formula & symmetry & system & functional & remark & result \\
\hline
clean TiN(100) surface & - & reaction WCl5 → WCl4* + Cl* at a full inhibitor layer of aniline (bound by aniline → C6H6N* + ½ H2; 4.5 per nm²), less one molecule per cell,, 1.78 nm² supercell & r2SCAN+rVV10 & not checked against measurements & reaction energy from the separated reactants to the adsorbed products -4.14 eV \\
O_i in a-In-Ga-Zn-O (In:Ga:Zn = 10:1:1) & - & at a site where it rests at charge 0 as a peroxide ion, with O bonded to Ga at 1.86 Å, In at 2.40 Å, and O bonded to Zn at 2.19 Å, In at 2.20 Å, In at 2.22 Å & r2SCAN & a learned potential made the glass; not checked against measurements, and a related check on crystals missed; the RPA puts such levels lower in energy; one site in one model & transition level (0/2−) below E$_{c}$ 0.79 eV \\
amorphous multicomponent oxide with In, Ga and Zn cations in a mole ratio of 3:1:2 & - & O atom (bonded to 2 Ga and 1 Zn; 3.28 Å from the defect) at an O vacancy holding one H (charge +1; as H on metal; the missing O was bonded to 2 In and 1 Ga; nearest metals In at 2.0 Å, In at 2.4 Å, Ga at 2.4 Å, Ga at 3.2 Å and Zn at 3.5 Å) & HSE06 on r2SCAN geometries & such values missed their lab check; a learned potential made the glass & C_Q (e²qQ/h) of ¹⁷O 5.75 MHz \\
hexagonal ruthenium & P6$_{3}$/mmc, no. 194 & (11-22)[11-2-3] shear loading, all other σ$_{ij}$ = 0 & r2SCAN & - & ΔV/V$_{0}$ at shear strain γ = 1.4% 0.1 %; ΔV/V$_{0}$ at shear strain γ = 3.5% 0.2 %; ΔV/V$_{0}$ at shear strain γ = 7% 0.6 %; ΔV/V$_{0}$ at shear strain γ = 10.5% 1.1 %; ΔV/V$_{0}$ at shear strain γ = 14% 1.8 %; ΔV/V$_{0}$ at shear strain γ = 17.5% 2.5 % \\
Si adatom on Si-terminated W5Si3-type W5Si3(110) & - & as-cleaved surface cell kept, top atoms shifted to the lowest minimum found & RPBE & not checked against measurements & effective formation energy (stoichiometric bulk reference, 300 °C) 0.85 eV \\
clean Si0.25Ge0.75(001)-2×1 & - & band of the Ge-H stretch of GeH3 bonded to Si (one mode per cell) at the reacting site after the step GeH4(g) → GeH3* + H* (at the two atoms of one dimer (bare Si and bare Si)), cell area 2.5 nm² & r2SCAN+rVV10 & the product may have lower forms & ω$_{harm}$ 2133 1/cm; anharmonicity-corrected wavenumber (Morse model) 2055 1/cm; harmonic frequency ω of the deuterated analog (D for H) 1520 1/cm \\
lanthanum-doped wurtzite Al$_{0.75}$Sc$_{0.25}$N (4.17% of cation sites) & - & zero stress, one Al$_{34}$Sc$_{12}$La$_{2}$N$_{48}$ special quasirandom structure (SQS) & LDA & the same calculation in r2SCAN+rVV10 missed its lab check & electromechanical coupling factor kt² 15.7 % \\
BuSH adsorbed on bare Co(0001) & - & coverage 1.19 per nm², intact & r2SCAN+rVV10 & this method missed its lab check; at best metastable, as a reacted form is lower in r2SCAN+rVV10 & adsorption energy, defined as E(adsorbate/surface) − E(surface) − E(free adsorbate) -1.60 eV \\